Relaxed structures from a DFT study of Pd on Ge's site in Ge4SeS3 (P-1)

They can include metastable forms and reference structures, such as a clean host or a free molecule. Learned potentials proposed many of the starting structures, and made any amorphous part.

A periodic cell (Ge31PdS24Se8, charge +2), relaxed in r2SCAN+rVV10 with forces of up to 0.12 eV/Å left:
64
Lattice="2.3529 -11.3034 -0.0003 -11.5463 -0.0593 -0.0006 -3.515 2.8268 -10.6645" pbc="T T T"
Ge -6.851 -7.285 -9.762
Ge -4.635 -4.614 -9.654
Ge -12.527 -7.439 -9.557
Ge -13.76 -1.853 -9.499
Ge -8.002 -1.783 -9.458
Ge -5.682 0.946 -9.497
Ge -11.434 1.011 -9.463
Ge -10.241 -4.634 -9.383
S -9.169 -7.871 -9.205
S -3.407 -7.864 -9.227
S -6.961 -4.944 -9.157
S -4.574 -2.228 -9.172
S -12.6 -5.048 -9.057
S -10.344 -2.229 -9.064
S -13.799 0.558 -9.131
S -8.056 0.604 -9.088
Se -6.324 -7.791 -7.261
S -3.993 -5.054 -7.32
S -10.896 0.601 -7.109
S -5.104 0.59 -7.124
Se -0.515 -7.833 -7.037
S -9.723 -5.081 -7.048
Se -7.474 -2.158 -6.984
Se -1.709 -2.171 -7.014
Ge -3.882 -7.392 -6.86
Ge -9.548 -7.492 -6.792
Ge -4.959 -1.805 -6.779
Ge -8.54 1.027 -6.751
Ge -2.741 0.961 -6.768
Ge -7.357 -4.69 -6.733
Ge -1.668 -4.695 -6.744
Ge -10.755 -1.787 -6.714
Ge -11.158 -3.895 -3.965
Ge -5.418 -3.821 -3.962
Ge -10.036 -9.486 -3.861
Ge -7.761 -6.728 -3.948
Ge -8.908 -1.056 -3.931
Ge -3.193 -1.012 -3.852
Se -5.239 -6.347 -3.75
Ge -3.912 -9.474 -3.669
S -7.632 -9.12 -3.669
Ge -1.898 -6.976 -3.686
S -3.041 -3.457 -3.701
Se -12.207 -0.725 -3.741
Se -10.976 -6.416 -3.605
S -8.792 -3.467 -3.599
Se -6.379 -0.702 -3.597
S -1.692 -9.208 -2.797
S -8.11 -6.302 -1.557
S -5.883 -3.505 -1.57
S -0.133 -3.453 -1.626
S -9.339 -0.654 -1.594
S -4.75 -9.098 -1.485
S -2.404 -6.193 -1.493
S 1.258 -9.115 -1.424
Ge -2.516 -3.763 -1.364
S -3.496 -0.852 -1.421
Ge -7.147 -9.541 -1.298
Ge -8.243 -3.904 -1.264
Ge -0.149 -1.05 -1.283
Ge -4.788 -6.647 -1.234
Ge -5.843 -1.141 -1.15
Ge -10.428 -6.802 -1.142
Pd -0.93 -9.817 -0.588

A periodic cell (Ge31PdS24Se8, charge -2), relaxed in r2SCAN+rVV10 with forces of up to 0.12 eV/Å left:
64
Lattice="2.3529 -11.3034 -0.0003 -11.5463 -0.0593 -0.0006 -3.515 2.8268 -10.6645" pbc="T T T"
Ge -6.651 -7.301 -9.674
Ge -4.583 -4.796 -9.581
Ge -2.289 -1.744 -9.453
Ge -12.476 -7.531 -9.381
Ge -7.985 -1.824 -9.416
Ge -11.487 1.061 -9.408
Ge -10.237 -4.674 -9.349
Ge -5.595 0.906 -9.311
S -9.211 -7.862 -9.118
S -12.615 -5.092 -9.068
S -6.971 -4.943 -9.079
S -10.369 -2.241 -9.087
S -4.617 -2.191 -9.106
S -8.024 0.593 -9.076
S -13.87 0.618 -9.048
S -3.253 -7.991 -8.918
S -3.955 -5.078 -7.168
Se -6.291 -7.803 -7.124
S -10.926 0.616 -7.054
S -9.736 -5.059 -6.988
Se -1.75 -2.133 -6.956
S -5.13 0.582 -6.957
Se -0.482 -7.781 -6.885
Se -7.507 -2.147 -6.91
Ge -9.503 -7.475 -6.755
Ge -7.363 -4.673 -6.707
Ge -1.61 -4.67 -6.729
Ge -10.786 -1.78 -6.736
Ge -4.961 -1.837 -6.734
Ge -8.545 0.996 -6.741
Ge -3.861 -7.402 -6.583
Ge -2.755 0.993 -6.636
Ge -4.112 -9.482 -4.037
Ge -1.967 -6.801 -3.999
Ge -7.77 -6.73 -3.969
Ge -5.348 -3.834 -3.982
Ge -11.141 -3.893 -3.929
Ge -8.882 -1.071 -3.921
Ge -10.07 -9.471 -3.825
Se -5.233 -6.366 -3.81
Ge -3.192 -1.019 -3.822
S -7.636 -9.117 -3.704
Se -10.984 -6.412 -3.707
S -2.986 -3.473 -3.687
Se -12.197 -0.715 -3.736
Se -6.373 -0.717 -3.703
S -1.857 -9.097 -3.621
S -8.766 -3.479 -3.646
S -4.702 -9.126 -1.667
S -8.088 -6.311 -1.597
S -2.381 -6.299 -1.618
S -5.825 -3.525 -1.602
S -0.089 -3.454 -1.588
S -9.322 -0.633 -1.582
S 1.164 -9.096 -1.499
S -3.496 -0.743 -1.492
Ge -7.082 -9.487 -1.351
Ge -4.73 -6.733 -1.31
Ge -8.202 -3.908 -1.295
Ge -2.508 -3.87 -1.33
Ge -0.158 -1.022 -1.272
Ge 1.076 -6.778 -1.222
Ge -5.79 -1.094 -1.217
Pd -0.909 -9.842 -0.058

A periodic cell (Ge31PdS24Se8, charge -1, atomic moments summing to 0.8 μB), relaxed in r2SCAN+rVV10:
64
Lattice="2.3529 -11.3034 -0.0003 -11.5463 -0.0593 -0.0006 -3.515 2.8268 -10.6645" pbc="T T T"
Ge -6.814 -7.267 -9.775
Ge -4.661 -4.656 -9.659
Ge -12.553 -7.466 -9.48
Ge -2.255 -1.783 -9.46
Ge -10.271 -4.658 -9.362
Ge -8.016 -1.797 -9.433
Ge -11.454 1.034 -9.425
Ge -5.691 0.968 -9.437
S -9.228 -7.864 -9.169
S -3.411 -7.865 -9.187
S -4.622 -2.188 -9.16
S -12.648 -5.061 -9.07
S -7.021 -4.91 -9.132
S -10.388 -2.229 -9.092
S -13.841 0.588 -9.109
S -8.077 0.621 -9.096
Se -6.351 -7.776 -7.195
S -4.016 -5.022 -7.23
S -10.924 0.623 -7.053
S -5.147 0.638 -7.06
S -9.764 -5.063 -7.009
Se -1.752 -2.148 -6.95
Se -0.567 -7.816 -6.945
Se -7.517 -2.138 -6.936
Ge -9.578 -7.484 -6.788
Ge -3.901 -7.373 -6.812
Ge -4.992 -1.779 -6.784
Ge -7.381 -4.676 -6.732
Ge -1.679 -4.684 -6.726
Ge -10.786 -1.782 -6.734
Ge -8.554 1.042 -6.749
Ge -2.769 0.97 -6.744
Ge -7.716 -6.748 -3.989
Ge -11.152 -3.891 -3.952
Ge -5.337 -3.853 -4.008
Ge -9.992 -9.474 -3.852
Ge -8.879 -1.06 -3.937
Ge -3.15 -1.062 -3.867
Ge -3.901 -9.481 -3.767
Se -5.197 -6.379 -3.817
S -7.553 -9.135 -3.716
Ge -1.89 -6.973 -3.741
Se -10.96 -6.411 -3.677
S -8.769 -3.481 -3.671
S -2.968 -3.522 -3.72
Se -12.166 -0.72 -3.747
Se -6.357 -0.714 -3.691
S -1.704 -9.198 -2.885
S -4.74 -9.111 -1.553
S -8.057 -6.291 -1.613
S -5.836 -3.545 -1.625
S -0.083 -3.459 -1.605
S -9.313 -0.641 -1.593
S 1.353 -9.111 -1.491
S -2.39 -6.235 -1.523
S -3.456 -0.898 -1.509
Ge -7.145 -9.506 -1.333
Ge -4.766 -6.682 -1.288
Ge -8.209 -3.892 -1.325
Ge -2.506 -3.789 -1.34
Ge -0.134 -1.044 -1.281
Ge -10.392 -6.851 -1.209
Ge -5.768 -1.148 -1.23
Pd -1.012 -9.775 -0.489

A periodic cell (Ge31PdS24Se8, charge +1, atomic moments summing to 0.8 μB), relaxed in r2SCAN+rVV10 with forces of up to 0.11 eV/Å left:
64
Lattice="2.3529 -11.3034 -0.0003 -11.5463 -0.0593 -0.0006 -3.515 2.8268 -10.6645" pbc="T T T"
Ge -6.857 -7.284 -9.71
Ge -4.653 -4.614 -9.608
Ge -12.535 -7.432 -9.536
Ge -2.222 -1.797 -9.461
Ge -5.697 0.948 -9.477
Ge -10.265 -4.636 -9.367
Ge -8.025 -1.79 -9.44
Ge -11.426 1.001 -9.43
S -3.421 -7.849 -9.252
S -9.171 -7.867 -9.191
S -4.606 -2.227 -9.16
S -12.636 -5.043 -9.058
S -6.989 -4.934 -9.132
S -10.38 -2.225 -9.074
S -13.811 0.571 -9.121
S -8.075 0.616 -9.088
S -4.007 -5.027 -7.257
Se -6.346 -7.788 -7.2
S -10.909 0.615 -7.061
S -5.128 0.626 -7.102
Se -0.551 -7.826 -7.011
S -9.75 -5.067 -7.023
Se -1.733 -2.154 -6.959
Se -7.502 -2.144 -6.954
Ge -3.901 -7.371 -6.876
Ge -9.577 -7.48 -6.786
Ge -4.987 -1.779 -6.767
Ge -2.754 0.964 -6.764
Ge -7.381 -4.674 -6.706
Ge -1.666 -4.681 -6.726
Ge -10.768 -1.787 -6.714
Ge -8.542 1.021 -6.741
Ge -7.741 -6.738 -3.962
Ge -11.163 -3.884 -3.971
Ge -5.379 -3.838 -3.98
Ge -10.009 -9.494 -3.869
Ge -8.902 -1.058 -3.944
Ge -3.161 -1.041 -3.869
Se -5.217 -6.368 -3.778
Ge -3.894 -9.497 -3.686
S -7.597 -9.128 -3.682
Ge -1.882 -6.983 -3.692
Se -10.969 -6.413 -3.663
S -8.785 -3.475 -3.661
S -3.003 -3.491 -3.709
Se -12.181 -0.728 -3.739
Se -6.369 -0.714 -3.659
S -1.667 -9.222 -2.835
S -8.106 -6.287 -1.585
S -5.871 -3.511 -1.595
S -0.1 -3.464 -1.617
S -9.308 -0.652 -1.595
S -4.732 -9.111 -1.503
S 1.295 -9.113 -1.452
S -2.395 -6.219 -1.5
S -3.471 -0.876 -1.454
Ge -2.497 -3.783 -1.356
Ge -7.128 -9.536 -1.307
Ge -4.779 -6.663 -1.257
Ge -8.252 -3.878 -1.314
Ge -11.67 -1.113 -1.275
Ge -10.43 -6.809 -1.185
Ge -5.818 -1.134 -1.194
Pd -0.921 -9.829 -0.6

A periodic cell (Ge31PdS24Se8), relaxed in r2SCAN+rVV10:
64
Lattice="2.3529 -11.3034 -0.0003 -11.5463 -0.0593 -0.0006 -3.515 2.8268 -10.6645" pbc="T T T"
Pd -11.351 -6.989 -9.506
Ge -8.08 -1.756 -9.409
Ge -2.261 -1.779 -9.403
Ge -5.85 1.202 -9.423
Ge -6.429 -7.512 -9.322
Ge -4.44 -4.583 -9.325
Ge -10.266 -4.548 -9.34
Ge -11.484 0.922 -9.284
S -12.656 -5.006 -9.222
S -3.822 -7.738 -9.112
S -6.769 -5.11 -9.062
S -4.631 -2.16 -9.078
S -13.871 0.562 -9.104
S -9.306 -8.007 -9.003
S -10.432 -2.13 -9.034
S -8.188 0.628 -9.046
Se -0.62 -7.67 -7.258
S -5.232 0.726 -7.076
S -9.68 -5.031 -6.988
S -3.938 -5 -6.984
Se -7.52 -2.179 -6.938
Se -1.775 -2.155 -6.928
S -10.989 0.588 -6.91
Se -6.426 -7.83 -6.783
Ge -1.537 -4.706 -6.813
Ge -2.864 1.109 -6.807
Ge -3.857 -7.42 -6.744
Ge -7.311 -4.706 -6.71
Ge -5.035 -1.673 -6.733
Ge -8.605 0.939 -6.655
Ge -9.685 -7.442 -6.628
Ge -10.83 -1.81 -6.647
Ge -11.095 -3.93 -3.958
Ge -5.335 -3.864 -3.963
Ge -8.862 -1.194 -4.005
Ge -3.117 -1.089 -3.99
Ge -9.995 -9.555 -3.928
Ge -4.26 -9.506 -3.938
Ge -7.732 -6.775 -3.858
Ge -1.985 -6.668 -3.905
S -1.896 -9.081 -3.665
Se -10.991 -6.443 -3.694
Se -5.198 -6.4 -3.723
S -2.97 -3.48 -3.655
Se -12.165 -0.778 -3.71
Se -6.376 -0.732 -3.745
S -8.721 -3.579 -3.621
S -7.629 -9.182 -3.475
S 1.06 -9.187 -1.582
S -5.806 -3.525 -1.584
S -0.064 -3.488 -1.584
S -9.256 -0.767 -1.618
S -3.538 -0.642 -1.613
S -4.733 -9.184 -1.529
S -8.067 -6.387 -1.506
S -2.362 -6.292 -1.542
Ge -1.307 -9.53 -1.327
Ge -2.455 -3.865 -1.285
Ge -7.012 -9.749 -1.24
Ge 1.086 -6.776 -1.153
Ge -4.759 -6.724 -1.21
Ge -8.187 -3.944 -1.243
Ge -5.904 -1.098 -1.24
Ge -0.124 -1.091 -1.208

A periodic cell (Ge31PdS24Se8, charge -2), relaxed in r2SCAN+rVV10 with forces of up to 0.17 eV/Å left:
64
Lattice="2.3529 -11.3034 -0.0003 -11.5463 -0.0593 -0.0006 -3.515 2.8268 -10.6645" pbc="T T T"
Pd -12.934 -7.176 -10.601
Ge -10.361 -4.631 -9.372
Ge -8.025 -1.793 -9.391
Ge -5.702 1.079 -9.354
Ge -6.805 -7.502 -9.339
Ge -4.457 -4.678 -9.321
Ge -13.729 -1.838 -9.345
Ge -11.469 0.993 -9.271
S -3.475 -7.909 -9.127
S -12.66 -4.965 -9.132
S -9.178 -7.907 -8.991
S -6.858 -5.062 -9.028
S -10.382 -2.199 -9.043
S -4.575 -2.244 -9.041
S -13.832 0.586 -8.996
S -8.103 0.602 -9.036
Se -0.589 -7.776 -6.996
S -3.895 -5.1 -7.006
S -9.761 -5.042 -7.013
S -5.157 0.619 -7.002
Se -6.312 -7.851 -6.851
Se -7.494 -2.193 -6.903
Se -1.734 -2.134 -6.854
S -10.907 0.599 -6.914
Ge -3.723 -7.524 -6.809
Ge -1.499 -4.713 -6.804
Ge -7.398 -4.721 -6.684
Ge -10.777 -1.808 -6.667
Ge -4.98 -1.769 -6.697
Ge -8.521 0.947 -6.663
Ge -9.7 -7.453 -6.638
Ge -2.791 1.087 -6.62
Ge -1.905 -6.784 -4.096
Ge -9.902 -9.546 -4.034
Ge -4.254 -9.486 -3.879
Ge -7.708 -6.78 -3.886
Ge -5.321 -3.869 -3.917
Ge -11.159 -3.846 -3.892
Ge -8.897 -1.118 -3.918
Ge -3.105 -1.085 -3.908
Se -10.957 -6.391 -3.762
S -1.846 -9.171 -3.7
Se -5.19 -6.39 -3.675
Se -6.39 -0.719 -3.709
S -8.759 -3.516 -3.637
S -2.958 -3.491 -3.604
S -7.608 -9.163 -3.456
Se -12.164 -0.709 -3.546
S 0.958 -9.012 -1.706
S -2.29 -6.337 -1.627
S -5.829 -3.516 -1.558
S -3.554 -0.628 -1.563
S -4.624 -9.187 -1.517
S -8.135 -6.296 -1.545
S -0.038 -3.506 -1.532
S -9.211 -0.741 -1.548
Ge -1.395 -9.488 -1.324
Ge 0.993 -6.6 -1.262
Ge -8.229 -3.881 -1.272
Ge -4.635 -6.801 -1.191
Ge -2.374 -3.937 -1.248
Ge -5.907 -1.091 -1.212
Ge -7.205 -9.687 -1.033
Ge -11.587 -0.929 -0.999

A periodic cell (Ge31PdS24Se8, charge -2), relaxed in r2SCAN+rVV10 with forces of up to 0.15 eV/Å left:
64
Lattice="2.3529 -11.3034 -0.0003 -11.5463 -0.0593 -0.0006 -3.515 2.8268 -10.6645" pbc="T T T"
Pd -12.913 -7.181 -10.577
Ge -6.774 -7.513 -9.363
Ge -10.362 -4.611 -9.411
Ge -13.707 -1.845 -9.366
Ge -8.021 -1.788 -9.419
Ge -5.695 1.092 -9.392
Ge -4.437 -4.675 -9.334
Ge -11.431 0.99 -9.303
S -3.464 -7.892 -9.162
S -12.666 -4.954 -9.173
S -6.838 -5.073 -9.059
S -10.383 -2.185 -9.06
S -4.557 -2.242 -9.072
S -8.093 0.61 -9.066
S -9.145 -7.912 -9.025
S -13.797 0.578 -9.035
Se -0.55 -7.78 -7.15
S -9.76 -5.038 -7.06
S -3.883 -5.094 -7.018
S -5.154 0.63 -7.043
Se -6.275 -7.84 -6.878
Se -7.491 -2.184 -6.931
Se -1.726 -2.131 -6.874
S -10.9 0.598 -6.935
Ge -3.688 -7.518 -6.834
Ge -1.483 -4.717 -6.834
Ge -9.698 -7.448 -6.673
Ge -7.397 -4.717 -6.726
Ge -10.771 -1.806 -6.674
Ge -4.971 -1.76 -6.732
Ge -8.512 0.955 -6.694
Ge -2.784 1.106 -6.67
Ge -9.887 -9.547 -4.07
Ge -1.94 -6.737 -4.049
Ge -4.262 -9.496 -3.91
Ge -7.707 -6.791 -3.91
Ge -5.305 -3.879 -3.936
Ge -11.148 -3.837 -3.926
Ge -8.889 -1.118 -3.937
Ge -3.086 -1.081 -3.946
Se -10.968 -6.38 -3.794
S -1.862 -9.139 -3.737
Se -5.181 -6.403 -3.702
S -8.747 -3.518 -3.663
Se -6.376 -0.733 -3.747
S -2.942 -3.487 -3.624
Se -12.149 -0.71 -3.571
S -7.603 -9.166 -3.466
S 0.967 -9.015 -1.742
S -8.139 -6.302 -1.573
S -2.282 -6.34 -1.625
S -5.818 -3.507 -1.586
S -0.028 -3.508 -1.559
S -9.198 -0.757 -1.563
S -3.546 -0.62 -1.6
S -4.61 -9.182 -1.545
Ge -1.386 -9.485 -1.366
Ge 0.996 -6.605 -1.296
Ge -8.22 -3.883 -1.299
Ge -2.368 -3.924 -1.265
Ge -4.648 -6.805 -1.208
Ge -5.901 -1.077 -1.249
Ge -7.198 -9.704 -1.033
Ge -11.576 -0.943 -1.019

A periodic cell (Ge31PdS24Se8, charge -2), relaxed in r2SCAN+rVV10:
64
Lattice="2.3529 -11.3034 -0.0003 -11.5463 -0.0593 -0.0006 -3.515 2.8268 -10.6645" pbc="T T T"
Pd -12.877 -7.218 -10.493
Ge -6.729 -7.508 -9.359
Ge -10.372 -4.594 -9.396
Ge -13.68 -1.905 -9.353
Ge -8.022 -1.793 -9.401
Ge -5.728 1.096 -9.393
Ge -4.431 -4.679 -9.327
Ge -11.396 0.962 -9.305
S -9.096 -7.926 -9.053
S -3.556 -7.895 -9.134
S -6.828 -5.067 -9.051
S -12.686 -4.874 -9.132
S -4.542 -2.252 -9.062
S -10.378 -2.176 -9.053
S -13.774 0.528 -9.081
S -8.113 0.599 -9.056
Se -0.571 -7.771 -7.552
S -9.755 -5.046 -7.063
S -5.133 0.624 -7.066
S -3.895 -5.092 -7.009
Se -6.31 -7.849 -6.858
Se -7.474 -2.199 -6.922
S -10.894 0.611 -6.925
Ge -9.776 -7.462 -6.765
Ge -3.714 -7.518 -6.805
Ge -1.493 -4.711 -6.796
Se -1.722 -2.111 -6.844
Ge -2.767 1.155 -6.781
Ge -7.387 -4.735 -6.715
Ge -10.769 -1.791 -6.665
Ge -4.952 -1.763 -6.728
Ge -8.509 0.949 -6.671
Ge -9.89 -9.554 -3.991
Ge -1.966 -6.721 -3.979
Ge -4.222 -9.479 -3.898
Ge -7.712 -6.818 -3.904
Ge -11.147 -3.863 -3.901
Ge -5.315 -3.87 -3.932
Ge -8.893 -1.104 -3.905
Ge -3.067 -1.072 -3.934
Se -10.983 -6.421 -3.797
S -1.814 -9.124 -3.733
Se -5.191 -6.396 -3.695
Se -6.37 -0.717 -3.727
S -8.749 -3.513 -3.647
S -2.948 -3.481 -3.625
Se -12.137 -0.726 -3.538
S -7.593 -9.179 -3.432
S 1.02 -9.052 -1.644
S -8.128 -6.306 -1.569
S -2.288 -6.32 -1.587
S -5.818 -3.523 -1.578
S -3.542 -0.619 -1.586
S -4.566 -9.191 -1.539
S -0.026 -3.546 -1.548
S -9.196 -0.747 -1.53
Ge -1.371 -9.491 -1.336
Ge 1.016 -6.62 -1.282
Ge -8.221 -3.887 -1.289
Ge -2.366 -3.898 -1.259
Ge -4.65 -6.823 -1.203
Ge -5.893 -1.089 -1.237
Ge -7.17 -9.696 -0.969
Ge -11.563 -0.959 -0.956

A periodic cell (Ge31PdS24Se8, charge +1, atomic moments summing to 0.8 μB), relaxed in r2SCAN+rVV10 with forces of up to 0.17 eV/Å left:
64
Lattice="2.3529 -11.3034 -0.0003 -11.5463 -0.0593 -0.0006 -3.515 2.8268 -10.6645" pbc="T T T"
Pd -1.404 -7.146 -10.11
Ge -6.746 -7.463 -9.406
Ge -10.348 -4.614 -9.442
Ge -13.722 -1.918 -9.358
Ge -7.979 -1.818 -9.418
Ge -11.38 0.928 -9.358
Ge -5.721 1.064 -9.434
Ge -4.48 -4.646 -9.338
S -9.119 -7.933 -9.155
S -3.584 -7.879 -9.185
S -12.702 -4.856 -9.194
S -13.79 0.521 -9.16
S -6.86 -5.047 -9.052
S -10.343 -2.231 -9.087
S -4.558 -2.231 -9.055
S -8.062 0.589 -9.084
Se -0.67 -7.703 -7.722
S -9.77 -5.056 -7.107
S -5.151 0.639 -7.099
S -3.931 -5.059 -7.009
S -10.891 0.578 -6.981
Se -6.311 -7.854 -6.902
Ge -9.816 -7.451 -6.939
Se -7.472 -2.2 -6.936
Se -1.704 -2.108 -6.867
Ge -2.819 1.203 -6.929
Ge -3.751 -7.469 -6.779
Ge -1.545 -4.689 -6.779
Ge -7.387 -4.74 -6.711
Ge -10.732 -1.824 -6.703
Ge -4.955 -1.76 -6.71
Ge -8.513 0.936 -6.7
Ge -5.345 -3.859 -3.97
Ge -8.883 -1.13 -3.957
Ge -4.225 -9.484 -3.886
Ge -7.731 -6.824 -3.902
Ge -1.993 -6.7 -3.905
Ge -11.143 -3.871 -3.913
Ge -3.076 -1.056 -3.93
Ge -9.865 -9.575 -3.808
Se -11.016 -6.415 -3.688
Se -5.226 -6.39 -3.689
Se -6.379 -0.71 -3.712
S -1.843 -9.094 -3.596
S -8.759 -3.529 -3.637
S -2.975 -3.459 -3.619
Se -12.138 -0.744 -3.494
S -7.559 -9.192 -3.394
S -8.121 -6.318 -1.57
S -5.824 -3.527 -1.605
S -3.542 -0.651 -1.587
S -4.7 -9.187 -1.478
S -2.368 -6.281 -1.543
S -0.053 -3.456 -1.509
S -9.196 -0.774 -1.533
S 1.096 -9.118 -1.447
Ge -8.202 -3.908 -1.286
Ge -2.447 -3.853 -1.252
Ge -1.361 -9.556 -1.221
Ge -4.74 -6.747 -1.18
Ge 1.056 -6.628 -1.168
Ge -5.892 -1.121 -1.229
Ge -7.037 -9.734 -1.035
Ge -11.52 -1.121 -1.003

A periodic cell (Ge31PdS24Se8), relaxed in r2SCAN+rVV10 with forces of up to 0.10 eV/Å left:
64
Lattice="2.3529 -11.3034 -0.0003 -11.5463 -0.0593 -0.0006 -3.515 2.8268 -10.6645" pbc="T T T"
Pd -1.436 -7.111 -10.071
Ge -6.729 -7.471 -9.41
Ge -10.364 -4.583 -9.43
Ge -13.708 -1.92 -9.376
Ge -7.967 -1.827 -9.394
Ge -11.371 0.934 -9.363
Ge -5.731 1.073 -9.434
Ge -4.47 -4.649 -9.333
S -9.115 -7.927 -9.158
S -3.625 -7.896 -9.168
S -12.697 -4.809 -9.166
S -13.78 0.533 -9.166
S -6.856 -5.056 -9.06
S -10.338 -2.199 -9.07
S -4.557 -2.234 -9.064
S -8.074 0.579 -9.082
Se -0.687 -7.667 -7.742
S -9.769 -5.064 -7.098
S -5.14 0.636 -7.097
S -3.932 -5.062 -7.007
S -10.889 0.59 -6.983
Se -6.322 -7.847 -6.902
Ge -9.831 -7.462 -6.939
Se -7.471 -2.195 -6.908
Se -1.718 -2.077 -6.872
Ge -2.813 1.232 -6.946
Ge -3.754 -7.478 -6.786
Ge -1.546 -4.661 -6.779
Ge -7.39 -4.741 -6.719
Ge -10.744 -1.809 -6.689
Ge -4.945 -1.761 -6.721
Ge -8.509 0.944 -6.71
Ge -8.883 -1.139 -3.957
Ge -4.233 -9.494 -3.87
Ge -7.742 -6.843 -3.889
Ge -1.996 -6.697 -3.884
Ge -11.144 -3.886 -3.903
Ge -5.336 -3.868 -3.948
Ge -3.071 -1.051 -3.933
Ge -9.871 -9.577 -3.831
Se -11.014 -6.43 -3.688
Se -5.229 -6.408 -3.699
S -8.753 -3.545 -3.656
Se -6.368 -0.728 -3.739
S -1.851 -9.092 -3.599
S -2.963 -3.46 -3.637
Se -12.121 -0.747 -3.53
S -7.572 -9.209 -3.385
S -8.127 -6.32 -1.56
S -5.822 -3.521 -1.593
S -9.164 -0.8 -1.552
S -3.534 -0.652 -1.58
S -4.669 -9.179 -1.483
S -2.365 -6.29 -1.533
S -0.053 -3.51 -1.522
S 1.095 -9.123 -1.448
Ge -8.214 -3.897 -1.299
Ge -2.448 -3.856 -1.264
Ge -5.897 -1.108 -1.25
Ge -1.354 -9.559 -1.228
Ge -4.746 -6.751 -1.184
Ge 1.047 -6.635 -1.175
Ge -7.034 -9.761 -0.998
Ge -11.511 -1.131 -0.995

A periodic cell (Ge71PdS54Se18, charge +1, atomic moments summing to 0.8 μB), relaxed in r2SCAN+rVV10:
144
Lattice="6.8548 8.5378 -10.6638 6.9353 8.5062 10.6651 10.3842 -8.4173 -10.6642" pbc="T T T"
Se 17.777 0.884 -18.42
Ge 14.651 1.134 -17.492
Ge 14.274 -0.913 -14.637
Ge 16.479 1.871 -14.62
Ge 13.112 4.731 -14.638
Ge 18.88 4.769 -14.636
Se 13.236 2.207 -14.413
S 16.642 -0.532 -14.345
S 15.477 5.098 -14.329
S 21.251 5.148 -14.29
S 13.79 -0.576 -12.275
S 16.093 2.272 -12.253
S 12.619 5.044 -12.27
S 18.375 5.072 -12.274
S 11.49 -3.359 -12.221
S 10.329 2.227 -12.241
Ge 11.402 -0.94 -11.955
Ge 10.237 4.64 -11.958
Ge 15.989 4.687 -11.973
Ge 13.721 1.839 -11.925
Ge 12.579 7.459 -11.891
Ge 18.285 7.481 -11.892
Pd 10.186 -7.085 -10.123
Ge 12.779 -4.458 -9.45
Ge 9.337 -1.675 -9.384
Ge 15.123 -1.646 -9.397
Ge 8.193 3.857 -9.407
Ge 13.935 3.989 -9.398
Ge 19.702 3.996 -9.399
Ge 10.576 6.707 -9.379
Ge 21.969 6.881 -9.441
Ge 11.658 1.135 -9.341
Ge 17.447 1.147 -9.327
Ge 16.265 6.807 -9.334
S 10.419 -4.763 -9.208
S 8.16 6.281 -9.169
S 10.487 9.16 -9.198
S 21.777 9.261 -9.221
S 12.749 -2.067 -9.097
S 11.561 3.552 -9.067
S 17.334 3.567 -9.068
S 19.626 6.416 -9.079
S 16.151 9.226 -9.054
S 9.27 0.747 -9.033
S 15.057 0.762 -9.044
S 13.878 6.41 -9.047
S 5.229 6.366 -7.108
S 7.623 -4.998 -7.041
S 6.405 0.687 -6.974
S 12.194 0.708 -6.983
S 11.011 6.366 -7.003
S 16.795 6.378 -6.977
Ge 9.789 9.619 -6.97
Se 9.832 -2.1 -6.912
Se 8.641 3.596 -6.907
Se 14.422 3.603 -6.91
Ge 7.567 6.908 -6.943
Se 13.223 9.255 -6.922
Se 19.041 9.27 -6.932
Ge 10.005 -4.66 -6.815
Ge 6.559 -1.718 -6.695
Ge 12.336 -1.698 -6.716
Ge 8.775 1.065 -6.665
Ge 14.56 1.077 -6.683
Ge 5.409 3.962 -6.733
Ge 11.157 3.964 -6.698
Ge 16.938 3.973 -6.705
Ge 13.378 6.73 -6.683
Ge 19.166 6.749 -6.698
Ge 15.739 9.646 -6.696
Ge 8.479 -1.035 -3.958
Ge 9.666 7.537 -3.963
Ge 15.443 7.543 -3.954
Ge 17.654 10.326 -3.95
Ge 14.258 -0.989 -3.91
Ge 5.009 1.864 -3.904
Ge 10.857 1.881 -3.943
Ge 7.274 4.652 -3.921
Ge 13.063 4.652 -3.909
Ge 18.837 4.661 -3.893
Ge 11.869 10.315 -3.928
Ge 14.247 13.265 -3.907
Ge 16.663 1.885 -3.831
Se 8.614 10.654 -3.784
Se 5.211 -0.662 -3.702
Se 10.985 -0.645 -3.714
Se 4.022 4.973 -3.702
Se 9.794 5.01 -3.708
Se 15.57 5.015 -3.662
S 17.809 7.924 -3.653
Se 14.374 10.739 -3.691
S 7.378 2.245 -3.631
S 13.225 2.252 -3.596
S 12.035 7.909 -3.642
S 16.628 13.571 -3.644
Se 16.748 -0.587 -3.495
S 18.969 2.269 -3.426
S 8.078 -0.618 -1.589
S 13.793 -0.591 -1.562
S 10.34 2.203 -1.588
S 6.873 5.047 -1.556
S 12.652 5.071 -1.556
S 9.168 7.858 -1.599
S 14.944 7.889 -1.599
S 11.468 10.725 -1.565
S 2.374 -0.725 -1.545
S 4.529 2.169 -1.5
S 16.081 2.274 -1.47
S 13.771 13.575 -1.504
Ge 7.958 1.8 -1.288
Ge 6.776 7.473 -1.313
Ge 12.554 7.495 -1.288
Ge 9.089 10.28 -1.28
Ge 11.367 13.147 -1.261
Ge 13.627 1.812 -1.222
Ge 4.497 4.611 -1.204
Ge 10.281 4.625 -1.225
Ge 14.895 10.296 -1.217
Ge 2.193 1.627 -1.084
Ge 16.061 4.762 -1.148
Ge 13.846 15.972 -1.019
Ge 5.994 1.103 1.238
Ge 11.669 1.137 1.264
Ge 8.239 3.929 1.319
Ge 13.993 3.966 1.308
Ge 10.493 6.789 1.271
Ge 12.824 9.584 1.332
S 5.859 3.521 1.602
S 11.609 3.553 1.619
S 8.124 6.35 1.599
S 13.901 6.384 1.602
S 10.431 9.203 1.624
S 12.739 12.001 1.585
S 2.946 3.484 3.55
S 8.744 3.511 3.681
S 7.574 9.155 3.704
Se 5.212 6.359 3.757
Se 10.98 6.396 3.761
Se 9.821 12.052 3.753
Ge 5.319 3.818 3.949
Ge 11.114 3.87 3.983
Ge 7.724 6.744 3.961
Ge 9.95 9.524 3.984
Ge 9.652 7.43 6.706
